{"formula": "2H-WTe2", "sg": "P63/mmc, #194", "case": "two-dimensional crystal, layer count 1", "xc": "r²SCAN+rVV10", "mean distance to the nearest neighbour [Å]": 2.725, "height between the outermost atoms [Å]": 3.600, "lattice constant a [Å]": 3.544}
{"formula": "Cr2Nb2C3Si", "sg": "P3m1", "case": "Mn substituting for Cr (site 2 of 4), 25% Mn", "xc": "BEEF-vdW", "density of states within about 0.4 eV of the Fermi level [states/eV per atom]": 0.583, "spin polarisation near the Fermi level [%]": 22.96, "net spin moment of the cell [μB]": 8.004, "largest spin moment on one atom [μB]": 2.526}
{"formula": "CaY2O4", "sg": "Cmcm, #63", "xc": "SevenNet-0 (machine-learned potential)", "volume [Å³ per atom]": 14.5}
{"formula": "RbBrCl2", "sg": "P63/mmc", "xc": "revTPSS", "calculated widest gap near the Fermi level [eV]": 2.748, "calculated gap between filled and empty levels [eV]": 2.748}
{"formula": "Zr2NbBi", "sg": "P4/mmm, #123", "xc": "MACE-MPA-0 (machine-learned potential)", "energy of formation [eV per atom]": -0.17}
{"formula": "CsTlCu2Cl4", "sg": "I222", "case": "(100) surface, 11.1 Å film", "xc": "HSE06", "ionization potential [eV]": 6.71}
{"formula": "YScIr(001) surface", "sg": "Pnma, #62", "case": "slab thickness = 8.6 Å", "xc": "r²SCAN", "density of states within about 0.2 eV of the Fermi level [states/eV per atom]": 0.888}
{"formula": "P2Se", "sg": "P21/m, #11", "case": "S substitutional on Se (SSe), 1 in every 8 substituted", "xc": "HSE06+D3(BJ)", "substitution energy [eV]": -0.28}